PET-MAD-S 1.6 (machine-learned potential) run on monoclinic intermetallic MgIn2 [C2/c] (remark: doubtful) finished: lowest ω_opt(Γ) (< 0 if imaginary) = 19.09 cm⁻¹
N12 run on tiemannite (mercuric selenide), -1.5% axial strain in the [111] direction finished: lowest ω_opt(Γ) (< 0 if imaginary) = 117.9 cm⁻¹
PET-OMat-S (machine-learned potential) run on monoclinic AuAsTe4 [C2/m] finished: lowest ω_opt(Γ) (< 0 if imaginary) = 33.07 cm⁻¹
optB88-vdW run on hexagonal intermetallic PdAg [P-6m2] finished: lowest ω_opt(Γ) (< 0 if imaginary) = 76.75 cm⁻¹
PBEsol run on orthorhombic ordered Cd0.5Zn0.5Se0.5Te0.5 [I212121], at a pressure of 8 GPa finished: lowest ω_opt(Γ) (< 0 if imaginary) = 14.20 cm⁻¹
PBEsol run on tetragonal BaCrNiAs2 (barium chromium nickel arsenide) [I-4m2], at a pressure of 12 GPa finished: lowest ω_opt(Γ) (< 0 if imaginary) = 123.9 cm⁻¹
HSEsol run on Co3GaAl2 [P4/mmm] finished: lowest ω_opt(Γ) (< 0 if imaginary) = 161.1 cm⁻¹
r2SCAN run on tetragonal Au2ZnSnS4 (gold zinc tin sulfide) [I-42m] finished: lowest ω_opt(Γ) (< 0 if imaginary) = -50.76 cm⁻¹
PET-OMAD-S (machine-learned potential) run on tetragonal TiNbCN [P4/mmm], in the unit cell of ZrNbCN finished: lowest ω_opt(Γ) (< 0 if imaginary) = 118.6 cm⁻¹
r2SCAN run on tetragonal germanium(IV) sulfide [I-42d] finished: lowest ω_opt(Γ) (< 0 if imaginary) = 101.5 cm⁻¹
PET-OMAD-S (machine-learned potential) run on tetragonal LuZrGe (lutetium zirconium germanide) [P4/nmm] finished: lowest ω_opt(Γ) (< 0 if imaginary) = 62.93 cm⁻¹
HSE06 run on Ni2SiO4 [Fd-3m] finished: lowest ω_opt(Γ) (< 0 if imaginary) = 167.0 cm⁻¹